Computed values

When orthorhombic Ho₅CoSb₂ (space group Pnma, No. 62) is calculated with r2SCAN+rVV10, the heat of formation is -0.81 eV atom⁻¹.

We ran r2SCAN meta-GGA on monoclinic Ba₅Pd₃ (space group C2/m, No. 12) and found that its calculated energy band gap is 0.00 eV.

We ran r2SCAN+rVV10 on trigonal Mg₂Ga₂Te₅ (space group P3̄m1, No. 164) and found that its rigidity modulus is 18 GPa and its Young's modulus of elasticity is 46 GPa.

We ran r2SCAN meta-GGA on Zr8O2N3 (space group C2/m) and found that its atomic volume is 14.9 A^3/atom.

When the orthorhombic Mg₃CdSe₄ (100) surface (space group Pmn2₁, No. 31) is calculated with r2SCAN+rVV10, the surface energy is 0.56 J m-2.

When the cubic Nb₃Sn (100) surface is calculated with r2SCAN meta-GGA, the surface energy is 2.05 J m-2.

We ran r2SCAN+rVV10 on the tetragonal Bi₂O₂Se (001) surface (space group I4/mmm, No. 139) (remark: about 1.1 eV less on a face of like energy) and found that its E_vac − E_CBM (semilocal DFT) is 4.66 eV and its VBM depth below vacuum (semi-local functional) is 5.51 eV. In experiments on Bi2O2Se (I4/mmm), the ionisation energy is 5.1 eV (n-type, valence band level).

When KCrO2 (space group R-3m) is calculated with r2SCAN+U, the crystal density is 4.25 g/cm^3.

We ran r2SCAN meta-GGA on Ti4Cu2In5 (space group I4/mmm) and found that its atomic volume is 18.6 A^3/atom.

We ran r2SCAN meta-GGA on the (110) face of orthorhombic PbGaO(BO₃) (space group Pnma, No. 62) and found that its surface energy is 0.85 J m-2.

When NbV2C (space group Cmcm) is calculated with r2SCAN meta-GGA, the elongation ratio of the Wulff shape is 1.01, the flatness of the crystal's equilibrium form is 1.11, the surface area fraction of the dominant form on the equilibrium crystal shape is 18 %, the surface energy weighted by Wulff facet area fractions is 3.03 J m-2, the nanoparticle formation energy (size 5 nm) is -0.144 eV atom⁻¹ and the sphericity of the Wulff shape is 0.97.

We ran r2SCAN meta-GGA on monoclinic MnPt₁₁Ge₂₄ (space group P2/m, No. 10) and found that its heat of formation is -0.29 eV atom⁻¹.

We ran HSE06 hybrid DFT on triclinic In₂₇As₂₆N (space group P1, No. 1) and found that its crystal density is 5.60 g/cm^3 and its energy relative to competing phases is 23 meV per atom.

When cubic IrAsSe (space group P2₁3, No. 198) is calculated with HSE06 hybrid DFT, the calculated smallest valence-to-conduction band separation at the same k-point is 2.55 eV.

We ran r2SCAN meta-GGA on Zr3Ga3Al (space group C2/m) and found that its crystal density is 6.51 g/cm^3, its energy relative to competing phases is 15 meV per atom, its cohesion energy is 4.84 eV atom⁻¹ and its DOS at the Fermi level is 0.44 per eV per atom.

We ran r2SCAN meta-GGA on the triclinic Sr₂FeN₂ (001) surface (space group P1̄, No. 2) (remark: may be polar) and found that its surface energy is 0.88 J m-2.